When an oxygen dopant on a nitrogen site (ON) in AlN (charge 0, spin 1/2, about Cs symmetry, nucleus: Al with 3 N at 1.86 to 1.87 Å and 1 O at 1.87 Å, 3.2 Å from the atom with the most spin) is calculated with HSE06 (remark: this charge is never the stable one; the isotropic part lacks core polarization), the a<sub>iso</sub>(²⁷Al) is 17.7 MHz and the ²⁷Al anisotropic hyperfine constant b (A∥ = a + 2b) is 1.55 MHz.

When F on O's site next to interstitial H in α-Al2O3 (space group R-3c) (charge -1, spin 1/2, about C1 symmetry, nucleus: Al with 5 O at 1.85 to 2.13 Å, with the most spin) is calculated with r2SCAN on HSE06 geometries (remark: this charge is never the stable one; the isotropic part lacks core polarization), the a<sub>iso</sub>(²⁷Al) is 935 MHz and the ²⁷Al anisotropic hyperfine constant b (A∥ = a + 2b) is 31.2 MHz.